We ran DFT-HSE06 on Al3NiRhIrZr3 (P-6) and found that its volume is 16.7 Å³/atom.

When Sc2PSb (P4/mmm) is calculated with DFT-r2SCAN, the volume is 22.3 Å³/atom.